Mn on the Ni site at the (011) twin boundary in MnP-type NiSi, 1.51 solute atoms per nm² by RPBE (remark: not checked against measurements) → segregation energy from the same sort of site in bulk NiSi (negative if bound) (most stable site) -0.08 eV